Compound  Case  Method  Remark  Result
amorphous In-Ga-O with In:Ga = 2:1  Ga atom (bonded to 4 O; 3.82 Å from the defect) at interstitial H (charge -1; as H on metal; nearest metals In at 1.9 Å, In at 2.0 Å, In at 2.3 Å, Ga at 3.2 Å and In at 3.3 Å)  DFT-r2SCAN  such values missed their lab check; a learned potential made the glass; usually not the lowest form at this charge  ⁷¹Ga quadrupolar coupling constant C_Q 12.6 MHz; quadrupolar asymmetry 0.69
amorphous Ga-Zn-O with Ga:Zn = 5:1  Ga atom (bonded to 4 O at 1.77 to 1.88 Å), defect-free, quenched sample 3  HSE06 on r2SCAN geometries  such values missed their lab check; a learned potential made the glass  ⁷¹Ga quadrupolar coupling constant C_Q -26.2 MHz
amorphous Ga-Zn-O with Ga:Zn = 1:1  Ga atom (bonded to 4 O; 3.87 Å from the defect) at an O vacancy holding two H (charge 0; as two H on metals; the missing O was bonded to 2 Ga and 1 Zn; nearest metals Ga at 1.8 Å, Zn at 2.0 Å, Zn at 3.0 Å, Zn at 3.1 Å and Ga at 3.2 Å)  LAK on r2SCAN geometries  such values missed their lab check; a learned potential made the glass; includes a lasting rearrangement of the glass  ⁷¹Ga quadrupolar coupling constant C_Q 12.9 MHz
amorphous mixed oxide of indium, gallium and zinc in the atomic proportions 2:3:1  Ga atom (bonded to 4 O; 3.75 Å from the defect) at an O vacancy (charge +2; the missing O was bonded to 2 Ga and 1 Zn; nearest metals Ga at 1.7 Å, Ga at 2.3 Å, Zn at 2.5 Å, Ga at 3.4 Å and Zn at 3.7 Å)  HSE06 on r2SCAN geometries  such values missed their lab check; a learned potential made the glass; includes a lasting rearrangement of the glass  ⁷¹Ga quadrupolar coupling constant C_Q 10.9 MHz
amorphous mixed oxide of indium, gallium and zinc in the atomic proportions 1:4:1  Ga atom (bonded to 4 O; 3.02 Å from the defect) at an O vacancy holding two H (charge +2; as one H on metal and a hydroxyl; the missing O was bonded to 2 Ga and 1 Zn; nearest metals Ga at 1.9 Å, Ga at 2.2 Å, Zn at 2.6 Å, Ga at 3.0 Å and Ga at 3.6 Å)  DFT-r2SCAN  such values missed their lab check; a learned potential made the glass  ⁷¹Ga quadrupolar coupling constant C_Q -11.0 MHz; quadrupolar asymmetry 0.48
amorphous In-Ga-O with In:Ga = 1:2  Ga atom (bonded to 4 O at 1.80 to 1.87 Å) (the higher in coupling of 2 such), defect-free, quenched sample 8  HSE06 on r2SCAN geometries  such values missed their lab check; a learned potential made the glass  ⁷¹Ga quadrupolar coupling constant C_Q 15.9 MHz
amorphous Ga-Zn-O with Ga:Zn = 2:1  Ga atom (bonded to 5 O; 3.85 Å from the defect) at an O vacancy (charge 0; the missing O was bonded to 3 Ga; nearest metals Ga at 1.3 Å, Ga at 1.8 Å, Ga at 2.9 Å, Zn at 3.4 Å and Ga at 3.5 Å)  DFT-r2SCAN  such values missed their lab check; a learned potential made the glass; includes a lasting rearrangement of the glass  ⁷¹Ga quadrupolar coupling constant C_Q -10.9 MHz; quadrupolar asymmetry 0.14
amorphous In-Ga oxide (In:Ga = 1:5)  Ga atom (bonded to 5 O; 3.67 Å from the defect) at interstitial H (charge -1; as a hydroxyl; nearest metals Ga at 2.4 Å, Ga at 2.6 Å, Ga at 2.7 Å, Ga at 2.7 Å and Ga at 2.8 Å)  LAK on r2SCAN geometries  such values missed their lab check; a learned potential made the glass; metals trap two of the electrons, and in HSE06 such forms are almost never as stable as charge +1  ⁷¹Ga quadrupolar coupling constant C_Q 11.3 MHz
amorphous Ga₂O₃ (a-Ga₂O₃)  Ga atom (bonded to 5 O at 1.85 to 2.10 Å) (the higher in coupling of 2 such), defect-free, quenched sample 7  HSE06 on r2SCAN geometries  such values missed their lab check; a learned potential made the glass  ⁷¹Ga quadrupolar coupling constant C_Q -6.5 MHz
amorphous mixed oxide of indium, gallium and zinc in the atomic proportions 1:2:1  Ga atom (bonded to 4 O at 1.82 to 1.89 Å), defect-free, quenched sample 5  HSE06 on r2SCAN geometries  such values missed their lab check; a learned potential made the glass  ⁷¹Ga quadrupolar coupling constant C_Q 20.5 MHz
amorphous mixed oxide of indium, gallium and zinc in the atomic proportions 1:1:4  Ga atom (bonded to 4 O; 3.44 Å from the defect) at interstitial H (charge -1; as H on metal; nearest metals In at 1.8 Å, In at 2.1 Å, Zn at 2.2 Å, Zn at 2.4 Å and Zn at 3.2 Å)  HSE06 on r2SCAN geometries  such values missed their lab check; a learned potential made the glass; usually not the lowest form at this charge  ⁷¹Ga quadrupolar coupling constant C_Q -14.3 MHz
amorphous In-Ga-Zn oxide (In:Ga:Zn = 1:3:2)  Ga atom (bonded to 6 O; to 5 O without the defect; 2.40 Å from the defect) at interstitial H (charge -1; as a hydroxyl; nearest metals Ga at 2.4 Å, Zn at 2.5 Å, In at 2.6 Å, Zn at 2.8 Å and Zn at 2.8 Å)  HSE06 on r2SCAN geometries  such values missed their lab check; a learned potential made the glass; metals trap two of the electrons, and in HSE06 such forms are almost never as stable as charge +1  ⁷¹Ga quadrupolar coupling constant C_Q -13.2 MHz
amorphous mixed oxide of indium, gallium and zinc in the atomic proportions 4:1:1  Ga atom (bonded to 4 O; 2.71 Å from the defect) at an O vacancy with one H 4.1 Å away (charge -1; as H on metal; the missing O was bonded to 3 In and 1 Ga; the metals nearest to the vacant site are In at 1.6 Å, In at 1.7 Å, In at 2.5 Å, In at 3.3 Å and In at 3.4 Å)  HSE06 on r2SCAN geometries  such values missed their lab check; a learned potential made the glass; it may ionize in a larger cell; metals trap two of the electrons, and in HSE06 such forms are almost never as stable as charge +1  ⁷¹Ga quadrupolar coupling constant C_Q 22.8 MHz
amorphous mixed oxide of indium, gallium and zinc in the atomic proportions 3:1:1  Ga atom (bonded to 5 O; 3.81 Å from the defect) at an O vacancy with one H 4.0 Å away (charge -1; as H on metal; the missing O was bonded to 2 In and 2 Zn; the metals nearest to the vacant site are Ga at 1.6 Å, In at 1.6 Å, Zn at 2.1 Å, Ga at 3.2 Å and Zn at 3.4 Å)  HSE06 on r2SCAN geometries  such values missed their lab check; a learned potential made the glass; it may ionize in a larger cell; metals trap two of the electrons, and in HSE06 such forms are almost never as stable as charge +1  ⁷¹Ga quadrupolar coupling constant C_Q 13.5 MHz
amorphous mixed oxide of indium, gallium and zinc in the atomic proportions 1:3:6  Ga atom (bonded to 4 O at 1.83 to 1.89 Å) (the highest in coupling of 3 such), defect-free, quenched sample 5  DFT-r2SCAN  such values missed their lab check; a learned potential made the glass  ⁷¹Ga quadrupolar coupling constant C_Q 14.1 MHz; quadrupolar asymmetry 0.84
amorphous In-Ga-O with In:Ga = 1:1  Ga atom (bonded to 4 O; 3.73 Å from the defect) at an O vacancy holding one H (charge -1; as H on metal; the missing O was bonded to 1 In and 2 Ga; nearest metals Ga at 1.6 Å, Ga at 1.6 Å, In at 2.3 Å, In at 3.4 Å and Ga at 3.6 Å)  LAK on r2SCAN geometries  such values missed their lab check; a learned potential made the glass; metals trap two of the electrons, and in HSE06 such forms are almost never as stable as charge +1  ⁷¹Ga quadrupolar coupling constant C_Q 22.9 MHz